Calculated properties

We ran PBE+D3(BJ) on SrH4O3 in Pmc21 and found that its a is 3.675 Å, its b lattice parameter is 6.131 Å, its unit-cell edge length c is 6.628 Å, its D_calc is 3.106 g/cc, its mean distance to the closest neighbouring atom is 1.196 Å and its average interlayer distance d is 6.131 Å.